First-principles data

Within ωB97M-V/SMD//B3LYP-D4, the first transition state in the aqueous cleavage of the Si-Cl bond of Si(OSiH3)(OH)2-Cl (a cluster model of SiO2 with leftover Cl) by water (helped by HF) (3 further explicit waters, etchant at 1 mol/L, associative path; at this point: Si-O forms and H transfer) is found to have a Wiberg index of the scissile Si–Cl bond to the leaving group of 0.72, an IAO charge on the central Si atom of 1.76 e, an IAO partial charge of the leaving chlorine atom of -0.45 e and a Si-O Wiberg bond order (forming bond) of 0.18.
Within optB88-vdW//rev-vdW-DF2, the reaction Mo(N(CH3)2)2* + H* → Mo(N(CH3)2)* + HN(CH3)2* on Mo(321) (remark: the same calculation in rev-vdW-DF2 missed its lab check; the saddle is only one stage's, and another may be higher; DFT didn't follow the whole path) is found to have an E_a relative to separately adsorbed reactants of 1.60 eV.
Within r²SCAN, a Zn atom (bonded to 3 O at 1.83 to 1.93 Å) in underdense amorphous InGaZnO4 of density 5.24 g/cm³ (defect-free, melt-quenched sample 6) (remark: such values missed their lab check; a learned potential made the glass) is found to have a nuclear quadrupole coupling constant C_Q of ⁶⁷Zn of 53.2 MHz and an EFG tensor asymmetry of 0.42.
the gas-phase reaction BiPh3 + HF → BiPh2F + C6H6 was studied in transition-state theory on PBE0-D3(BJ) (remark: not checked against measurements; the barrier from the reactants' complex may be much higher), where its log10 k_eff (s⁻¹) per molecule at 100 Pa co-reactant pressure and 200 °C equals -4.6, its log10 k_eff (s⁻¹) per molecule at 100 Pa co-reactant pressure and 300 °C equals -3.3 and its log10 k_eff (s⁻¹) per molecule at 100 Pa co-reactant pressure and 400 °C equals -2.4.
The reaction MoCl4* + H2 → MoHCl3* + HCl on Si(100)-(2×1), with one H on each dimer atom, carrying the product of Si-H* + MoCl5 → Si-MoCl4* + HCl (surface cell area 1.18 nm²) was studied in HSE06-D3(BJ)//r²SCAN+rVV10 with a CCSD(T) cluster correction (remark: not checked against measurements), where its energy of the transition state with respect to the separated reactants equals 0.81 eV, its reaction energy before product desorption, relative to the separated reactants equals 0.53 eV, its overall reaction energy, separated reactants to separated products equals 0.72 eV and its ΔE_des (gaseous product) equals 0.19 eV.
diffusion of silver along a Σ7 (321)[-111] symmetrical tilt grain boundary in face-centered cubic gold was studied in RPBE (remark: the same calculation in r2SCAN missed its lab check), where its segregation energy from the energetically most favorable site in bulk gold (negative if exothermic) equals -0.01 eV.
Within r²SCAN+rVV10, an unsupported (110) slab of rutile TiO2 (space group P42/mnm) containing 6 cation layers (clean slab) (remark: not checked against measurements) is found to have a longitudinal surface stress along the 2.95 Å edge of the surface cell (negative if compressive) of 1.56 N/m, a surface stress perpendicular to the 2.95 Å cell edge (tensile positive) of 2.42 N/m and an abs. shear surface stress (along the 2.95 Å cell axis) of 0.01 N/m.
the gas-phase oxidative addition IrCp + H2 → IrH2Cp was studied in ωB97X-D3(BJ), where its ΔS_rxn at 298 K and 1 bar equals -137.9 J/(mol K) and its zero-point energy difference (products minus reactants) equals 19.2 kJ mol⁻¹.
Within r²SCAN, C on O's site with added H near the interface of amorphous SiO2 on amorphous InGaZnO4 (model 2) (1.7 Å into the amorphous SiO2 from interface 1) (remark: one site in one model; the passivant doesn't stay bonded at the defect; includes a wider rearrangement of the stack; not checked against measurements) is found to have an energy released on binding a free H atom, with the Fermi level at the valence-band maximum of amorphous InGaZnO4 of 3.96 eV.
wurtzite-type Al0.67Sc0.33N with zinc substituted on 4.17% and silicon on 4.17% of the cation sites (σ = 0, single SQS configuration, Al28Sc16Si2Zn2N48) was studied in HSE06, where its open-circuit longitudinal sound velocity along the c axis equals 8.65 km/s.
Within rev-vdW-DF2, Si-terminated TaSi2(10-12) with an adsorbed Ta atom (remark: this method missed its lab check) is found to have an E_f vs. bulk Ta of 0.92 eV.
Within r²SCAN, S substituting for Cu at the coincidence interface of Al-terminated θ-CuAl2(001) with O-terminated α-quartz SiO2(0001) (Cu replaced by a solute atom 1.5 Å from the interface, coverage one solute per 1.08 nm², 3 and 5 surface cells matched, relative rotation 15°, SiO2 strained 3.5% and -0.4%) (remark: not checked against measurements; an idealized interface, with no sites tried inside the SiO2; the partner has distorted) is found to have an energy of the segregated solute minus that of the solute on a substitutional site in bulk CuAl2 of -0.76 eV.